First-principles data

CaGaIrSr in No. 160 by r²SCAN+rVV10 → wavelength of the reflectance dip 620 nm, reflectivity at the dip 39 %
CeHg4LaMg2 in No. 166 by DFT-r2SCAN → D(EF) 0.48 per eV per atom
AcAgF4 in No. 123 by DFT-r2SCAN → average net Bader charge per Ag atom 0.81 e, average net Bader charge per Ac atom 2.48 e, average net Bader charge per F atom -0.82 e
HfTiCo2Bi2 in Pm by DFT-r2SCAN → electron occupation of the 6s subshell per bismuth atom 1.6, DOS-weighted average of E − E_VBM over occupied Bi 6s states -11.48 eV, electron occupation of the 6p subshell per bismuth atom 3.7, DOS-weighted average of E − E_VBM over occupied Bi 6p states -3.40 eV
GaPdPtTi in No. 119 by DFT-r2SCAN → electric field gradient Vzz at Ti 1.77 ×10²¹ V/m², titanium electric field gradient (EFG) asymmetry parameter 0.00, unsigned quadrupole coupling constant (QCC) of Ti 10.5 MHz, highest nuclear quadrupole resonance frequency of titanium 2.26 MHz, electric field gradient Vzz at Pd 2.71 ×10²¹ V/m², palladium electric field gradient (EFG) asymmetry parameter 0.00
C8H10CuNS in No. 146 by r²SCAN+rVV10 → formation energy relative to the convex hull 170 meV per atom, energy of cohesion 4.66 eV atom⁻¹, crystallographic density Dx 1.75 g cm⁻³
Cu2O4Zn in No. 88 by r²SCAN shifted to the HSE06 gap → calculated optical absorption onset relative to Eg 0.06 eV, energy at which direct absorption first reaches 10 per micrometre 2.31 eV, α at 589 nm (direct transitions only) 1.6 per μm, limiting efficiency of a 0.5-micrometre-thick solar cell based on the direct absorption spectrum 20.2 %
fluorite calcium fluoride by DFT-r2SCAN → bulk modulus B0 90 GPa [lab value: bulk modulus 83 GPa (fluorite)]
Ta4Nb3Ni6 in R-3m by DFT-r2SCAN → real part of the dielectric function at 633 nm -4.3, Im(ε) at 633 nm 24
Ir2Zn2Ga in P4/mbm by DFT-r2SCAN → CIE L* 76, CIELAB a* 3, CIE 1976 b* coordinate 1, chroma (C*ab) 3
MnNi5Rh4 in No. 12 by DFT-r2SCAN → mean Bader basin volume V_Bader of Mn 10.0 Å^3, mean Bader basin volume V_Bader of Ni 10.8 Å^3, mean Bader basin volume V_Bader of Rh 14.8 Å^3
AlZnZr3 in No. 63 by DFT-r2SCAN → elastic tensor component C11 159 GPa, elastic tensor component C12 101 GPa, elastic tensor component C13 65.3 GPa, elastic tensor component C22 117 GPa, elastic tensor component C23 101 GPa, elastic tensor component C33 158 GPa
RhTe2Zr in No. 14 by r²SCAN+rVV10 → electron occupation of the 5p subshell per tellurium atom 4.2, occupied Te 5p band centre relative to EF -3.08 eV
lithium triniobate in No. 63 by r²SCAN shifted to the HSE06 gap → refractive index in the long-wavelength limit 1.99, high-frequency dielectric constant 3.98, refractive index at a wavelength of 589 nm 2.05, Δn (long-wavelength limit) 0.092, birefringence Δn at 589 nm 0.093, Abbe number 26
Cd2LaPd in No. 63 by DFT-r2SCAN → bulk modulus B0 75 GPa
rutile iridium oxide by DFT-r2SCAN → G 109 GPa, elastic modulus (E) 291 GPa, negative ratio of transverse to axial strain 0.34, crystallographic density Dx 11.7 g cm⁻³, bulk modulus (K) 292 GPa, A^U 3.4 [lab value: density 11.66 g/cm³ (tetragonal)]